First-principles data

ordered CoPTe0.625Se0.375 [P1], -3% biaxial strain in the (001) plane, other dimensions held; hybrid DFT (HSE06); mean distance to the closest neighbouring atom 2.254 Å; min. Se–1NN distance 2.318 Å; maximum first-shell bond length around selenium 2.512 Å
Ba2 Pd1 Rh1 Sn4 [Amm2], at 1.5 GPa; DFT-PBEsol; density of states N(E) averaged over approximately EF ± 0.2 eV 0.436 states/eV per atom
Al5 Nb1 Ni1 Ru5 [I-4m2]; DFT-PBEsol; density of states N(E) averaged over approximately EF ± 0.4 eV 0.472 states/eV per atom; arithmetic mean of the Voigt and Reuss shear moduli 112.8 GPa; E_VRH 288.8 GPa; elastic stiffness c11 373.6 GPa; elastic stiffness c12 127.7 GPa; elastic stiffness c13 151.4 GPa
Te3As4 [R-3m], +1.2% biaxial strain in the (0001) plane; HSE06+D3(BJ); density of states N(E) averaged over approximately EF ± 0.2 eV 0.076 states/eV per atom
Al1 In2 Pd1 Rh2 Zr3 [Amm2], -2% biaxial strain in the (001) plane; DFT-PBEsol; density of states N(E) averaged over approximately EF ± 0.2 eV 0.498 states/eV per atom; average of the two in-plane principal stresses (tension taken as positive) -4.266 GPa
Hf2 K1 Pb1 Se6 [C2/c]; DFT (r2SCAN); ρ 6.138 g/cm3; mean distance to the closest neighbouring atom 2.729 Å; lattice constant a 16.05 Å; b 12.44 Å; cell length c 6.352 Å; β angle of the conventional unit cell 113.2 degrees
Lu1 Sc1 Si2 [Amm2]; HSEsol; density of states N(E) averaged over approximately EF ± 0.2 eV 0.390 states/eV per atom; average electron speed at the Fermi level 5.906 10⁵ m/s
La1 O6 Sn2 Ta1 [R-3]; DFT (r2SCAN); lattice constant a 6.322 Å; cell length c 13.32 Å; ρ 7.060 g/cm3; mean distance to the closest neighbouring atom 2.102 Å
Al3 Fe1 Sc4 [P4/mmm], +2.4% biaxial strain in the (001) plane; OFR2; mean atomic volume 18 Å³ per atom
1T-NiTe2 [P-3m1]; DFT (r2SCAN); density of states N(E) averaged over approximately EF ± 0.2 eV 0.506 states/eV per atom; average electron speed at the Fermi level 5.723 10⁵ m/s
Ca1 Co1 Ge1 [Pnma], at 6 GPa; hybrid DFT (HSE06); mean atomic volume 16 Å³ per atom
Na1 Nb1 Se2 [P-6m2]; DFT (r2SCAN); average electron effective mass 0.54 m0
ordered Ta0.5Nb0.5C [P-6m2]; PET-OMAD-S (machine-learned potential); elastic stiffness c44 123.1 GPa; polycrystalline Poisson's ratio ν (Hill average) 0.274; isotropic aggregate VP 6.736 km s⁻¹; vt (polycrystal) 3.760 km s⁻¹; elastic-constant Debye temperature TD 561.8 K
Cs2 Ni1 O6 Te1 [P-3m1]; hybrid DFT (HSE06); mean atomic volume 19 Å³ per atom
Mg2SnSiN4 [I-4], -1% uniaxial strain along [001]; HSE06@PBE; calculated Eg^dir 3.711 eV
Cd3 Se5 Te1 Zn3 [P3m1]; WC (remark: doubtful: it includes the strain energy of another functional's geometry); ΔHf -0.5 eV/atom